- Cs₂HgSe (Fm-3m): vdW-DF2 lowest optical phonon at the zone centre (negative if imaginary) 42.20 cm⁻¹
- In2GaAsSb2 (P3m1), -0.75% biaxial strain in the (0001) plane: DFT-r2SCAN lowest optical phonon at the zone centre (negative if imaginary) 25.33 cm⁻¹
- MgTaPd₆ (P4/mmm): DFT-HSE06 lowest optical phonon at the zone centre (negative if imaginary) 98.95 cm⁻¹
- calcium thioaluminate (CaAl₂S₄) (R-3m), sheared by +4.5% between the [1-100] and [0001] axes: vdW-DF3-opt2 lowest optical phonon at the zone centre (negative if imaginary) 52.14 cm⁻¹